Calculated properties

- orthorhombic Ga1 In1 P1 Sb1 [I2_12_12_1], As on the P site, 1 in 8: r²SCAN substitutional energy 0.00 eV
- monoclinic As1 Sb1 Te3 [C2/m], 2D sheet, 1 layer: r2SCAN+D3(BJ) electron affinity 4.27 eV
- inverse Heusler Fe2CoSi [F-43m]: HSE calculated E_g 0.00 eV
- hexagonal In1 Pd1 Ti1 [P6_3/mmc]: GGA-PBEsol formation energy per atom -0.49 eV per atom
- orthorhombic N2 O1 Ta1 Y1(010) slab [Pmc2_1], 12.2 Å film: HSE surface energy per unit area 0.85 J/m^2
- orthorhombic As1 Pd1 Y1(100) slab [Pnma], 6.9 Å film: r²SCAN surface energy per unit area 1.43 J/m^2
- Pb4SSe3 [Pmm2]: r2SCAN+rVV10 formation energy per atom -0.68 eV per atom
- orthorhombic Ni1 Si3 Sr2 [Pmm2], Co on the Ni site, 1 in 4: MACE-MPA-0 (machine-learned potential) substitutional energy 0.48 eV